DFT results

According to PW91, the (10-10) face of CdS2Zn [P6_3mc, no. 186] (6.9 Å thick layer) has a calculated lowest direct band-gap energy E_dir of 1.476 eV.
At the GGA-PBE level, the (010) face of NbW [Cmmm, no. 65] (15.9 Å thick layer) shows a surface energy of 2.7 J m-2.
According to GGA-PBEsol, the (110) face of C2HfZr [P4/mmm, no. 123] (7.0 Å thick layer) has a surface energy of 1.9 J m-2.
According to GGA-PBE, AlSb [F-43m] has a unit cell dimension a of 6.232 Å, a theoretical density of 4.082 g cm⁻³, an avg. NN distance rNN of 2.698 Å and an average distance between Sb and its 4 nearest neighbours of 2.698 Å. Experiment gives AlSb (F-43m) a = 6.1 Å (298 K) and a density of 4.22 g/cm³ (zincblende).